DFT results

r2SCAN shifted to the HSE06 gap predicts that CoPS in Pbca has a refractive index at 589 nm (along a) of 4.43, a refractive index at 589 nm (along b) of 4.52 and a refractive index at 589 nm (along c) of 4.63.
r2SCAN+rVV10 shifted to the HSE06 gap predicts that InIrCl6 in C2 has a refractive index at 589 nm (perpendicular to the ab plane) of 1.97, a refractive index at 589 nm (along a) of 2.08 and a refractive index at 589 nm (along b) of 2.08.
r2SCAN shifted to the HSE06 gap predicts that SrDyAl3O7 in Cmm2 has a refractive index at 589 nm (along a) of 1.74, a refractive index at 589 nm (along b) of 1.72 and a refractive index at 589 nm (along c) of 1.72.
r2SCAN shifted to the HSE06 gap predicts that Ba(H2PO4)2 in Pccn has a refractive index at 589 nm (along a) of 1.61, a refractive index at 589 nm (along b) of 1.56 and a refractive index at 589 nm (along c) of 1.58.
r2SCAN shifted to the HSE06 gap gives Na2PbHf3O8 in R3m a refractive index at 589 nm (across c) of 2.02 and a refractive index at 589 nm (along c) of 1.90.
r2SCAN shifted to the HSE06 gap predicts that ordered K0.5Na0.5C in Pnma has a refractive index at 589 nm (along a) of 1.62, a refractive index at 589 nm (along b) of 1.86 and a refractive index at 589 nm (along c) of 1.62.
r2SCAN shifted to the HSE06 gap + spin-orbit coupling gives MgBeTe2 in P-4m2 a refractive index at 589 nm (across c) of 2.59 and a refractive index at 589 nm (along c) of 2.61.
r2SCAN shifted to the HSE06 gap predicts that CaBi2O4 in Fdd2 has a refractive index at 589 nm (along a) of 2.64, a refractive index at 589 nm (along b) of 2.66 and a refractive index at 589 nm (along c) of 2.45.
r2SCAN+U shifted to the HSE06 gap gives MgZnNiTi3O9 in P3 a refractive index at 589 nm (across c) of 2.28 and a refractive index at 589 nm (along c) of 2.12.
r2SCAN+rVV10 shifted to the HSE06 gap gives SrCaAsI in R3m a refractive index at 589 nm (across c) of 2.65 and a refractive index at 589 nm (along c) of 2.58.
r2SCAN+rVV10 shifted to the HSE06 gap gives Li3Y3USe8 in R-3m a refractive index at 589 nm (across c) of 2.61 and a refractive index at 589 nm (along c) of 2.42.
r2SCAN+rVV10 shifted to the HSE06 gap gives SrTe2 in C2/c a refractive index at 589 nm (along a) of 1.10, a refractive index at 589 nm (along b) of 1.72 and a refractive index at 589 nm (perpendicular to the ab plane) of 2.41.
r2SCAN shifted to the HSE06 gap gives LaBiO3 in R3c a refractive index at 589 nm (across c) of 2.31 and a refractive index at 589 nm (along c) of 2.28.
r2SCAN+rVV10 shifted to the HSE06 gap gives C9H10O4 in P1 a refractive index at 589 nm (at 37° from a) of 1.52, a refractive index at 589 nm (at 24° from b) of 1.82 and a refractive index at 589 nm (at 20° from c) of 2.05.
r2SCAN+rVV10 shifted to the HSE06 gap predicts that C7H8O2S2 in P21/c has a refractive index at 589 nm (at 7° from c) of 1.82, a refractive index at 589 nm (nearly perpendicular to the bc plane) of 1.91 and a refractive index at 589 nm (along b) of 1.99.
r2SCAN+U shifted to the HSE06 gap predicts that RbMn3AlO8 in Cm has a refractive index at 589 nm (at 58° from a) of 2.37, a refractive index at 589 nm (at 13° from c) of 2.46 and a refractive index at 589 nm (along b) of 2.54.